{"compound": "[V(H2O)6]^3+ + SO4^2- = [V(SO4)(H2O)5]^+ + H2O (aqueous)", "system": "ligand, in any protonation state: sulfate", "method": "r²SCAN-D4/SMD//B3LYP-D4 with no outer waters", "remark": "the same calculation in ωB97M-V/SMD missed its lab check; the method's mean absolute error on like measurements is 10.1 log units", "log10 of the binding constant at 25 °C": 21.6}
{"compound": "the aqueous equilibrium [Co(H2O)6]³⁺ + C3H3N2⁻ ⇌ [Co(C3H4N2)(OH)(H2O)4]²⁺ + H2O", "system": "ligand, in any protonation state: imidazole", "method": "ωB97M-V/SMD//B3LYP-D4 with 12 explicit outer waters", "remark": "this method missed its lab check; the method's mean absolute error on like measurements is 2.5 log units", "log10 of the binding constant at 25 °C": 22.4, "standard Gibbs energy of reaction at 25 °C [kJ/mol]": -128.1}
{"compound": "reaction [Ge(H2O)4]²⁺ + C2H4NO2⁻ ⇌ [Ge(C2H5NO2)(OH)(H2O)]⁺ + 2 H2O in aqueous solution", "system": "ligand, in any protonation state: glycinate", "method": "ωB97M-V/SMD//B3LYP-D4 with no outer waters", "remark": "this method missed its lab check; the method's mean absolute error on like measurements is 9.3 log units", "log10 of the binding constant at 25 °C": 25.7, "standard Gibbs energy of reaction at 25 °C [kJ/mol]": -146.7}
{"compound": "the aqueous equilibrium [Ce(H2O)8]³⁺ + H2NSO3⁻ ⇌ [Ce(H2NSO3)(H2O)8]²⁺", "system": "ligand, in any protonation state: sulfamate", "method": "ωB97M-V/SMD//B3LYP-D4 with 12 explicit outer waters", "remark": "this method missed its lab check; the method's mean absolute error on like measurements is 2.5 log units", "log10 of the binding constant at 25 °C": 4.0, "standard Gibbs energy of reaction at 25 °C [kJ/mol]": -23.0}